DFT results

| formula | symmetry | system | theory | remark | result |
|---|---|---|---|---|---|
| GaSc2N3 | Immm, no. 71 | cell parameters taken from Sc2InN3 | PBE | without LO-TO splitting | highest optical phonon frequency at Γ 501 1/cm |
| MoS2 | - | sheet, +1.2% biaxial strain in its plane | PBEsol | - | IP 5.95 eV |